Compound	Symmetry	Case	Functional	Remark	Result	experimental value
BaBi3	Pm-3m	(111) surface, 8.8 Å film	GGA-PBEsol	-	electron work function 3.46 eV	-
hexagonal TaWS₂Te₂	P6̄m2, #187	-	optB88-vdW	-	near-Fermi-level density of states (DOS, window half-width ≈ 0.4 eV) 0.660 states/eV per atom	-
trigonal Ga₃AlB₄N₈	P3m1, #156	-	LDA	-	theoretical maximum bandgap in the neighbourhood of the Fermi energy 3.089 eV; theoretical HOMO-LUMO energy gap ΔEHL 3.089 eV	-
cubic Ta₃Sn	Pm3̄n, #223	Sn-site Si (SiSn), 1 in 8	r²SCAN	-	near-Fermi-level density of states (DOS, window half-width ≈ 0.4 eV) 0.885 states/eV per atom	-
monoclinic iron(II) niobate	C2/m, #12	(001)-oriented surface, 6.0 Å film	r²SCAN+rVV10	-	theoretical bandgap 0.88 eV	bulk FeNb2O6 (columbite, Pbcn): optical gap 2.08 eV (Fe2+ to Nb5+ charge-transfer transition)
orthorhombic Cs₂AgVS₄	Fddd, #70	vanadium-site Sn (Sn_V), 1 in 4	GGA-PBEsol	-	unit-cell edge length a 5.863 Å; lattice constant b 13.82 Å; length of lattice vector c 24.08 Å; ⟨dNN⟩ (dopant site, 4-fold coordination) 2.400 Å; relative variation of the volume per atom 2.010 %	-
triclinic Ag₃Br₂Cl₂	P1̄, #2	(100)-oriented surface, 7.8 Å film	r²SCAN	-	CBM depth below vacuum 6.33 eV	-
orthorhombic molybdenum diphosphide	Cmc2₁, #36	Mo-site Li (LiMo), 1 in 12	r²SCAN	-	near-Fermi-level density of states (DOS, window half-width ≈ 0.4 eV) 0.197 states/eV per atom	-
hexagonal Zr₂VC	P6₃/mmc, #194	(112̄0)-oriented surface, 4.8 Å film	PBEsol+DMFT	-	largest local d moment surviving at long times in the paramagnet 1.038 Bohr magnetons; largest instantaneous d-shell magnetic moment 2.242 Bohr magnetons; quasiparticle mass enhancement 1/Z 1.279	-
monoclinic Ge₂OF₄	Cc, #9	neutral missing F atom (VF) (site 4 of 4), 28-atom cell	rVV10	doubtful: the result may have an error that comes from the set-up or the analysis	largest single-site spin moment (m_max) 0.076 Bohr magnetons	-
tetragonal ditungsten boride	I4/mcm, #140	W-site Y (YW), 1 in 16	HSE	-	ΔE_sub 2.12 eV	-
L12 Pd₃Sn	Pm3̄m, #221	Sn-site Ti (TiSn), 1 in 8	HSE	doubtful: it includes the strain energy of another functional's geometry	ΔE_sub -0.41 eV	-